rhombohedral LaAlO<sub>3</sub> (R-3c), Ar<sub>i</sub> defect, in the lowest form on its migration path / PBEsol (remark: rough, as the host's stress is far from linear; a rival form or path lies close; not checked against measurements) / minimum principal component of the elastic dipole tensor for q = 0 (positive = expansive): 25.9 eV / median of the three elastic dipole tensor eigenvalues for the defect with charge 0 (positive when the crystal tends to expand): 34.6 eV / largest eigenvalue of the defect force-dipole tensor at charge 0 (positive when the defect expands the lattice): 40.4 eV